Calculated properties

## Al2Ti7HfN6 (P3m1)
GGA-PBEsol results
modulus of rigidity (Hill average): 156.2 GPa
modulus of elasticity (Hill average): 375.4 GPa
C11: 422.8 GPa
C12: 106.8 GPa
C13: 113.8 GPa

## AuSnBi (P3m1), (11-20) surface, 10.5 Å film
HSE results
remark: doubtful: it includes the strain energy of another functional's geometry
surface energy σ: 0.45 J/m2

## Fe3Ca3Si2SbO14 (P321), neutral antisite Si on the Fe sublattice, 46-atom supercell
r²SCAN results
remark: not the ground state
average displacement of first-nearest-neighbor atoms away from the defect site: -0.239 Å
displacement d_max of the most displaced host atom: 0.289 Å

## YScAl2N4 (P2/m), neutral Sc-on-Al antisite (site 2 of 2), 32-atom cell, from the pure elements
GGA-PBEsol results
E_form: -0.98 eV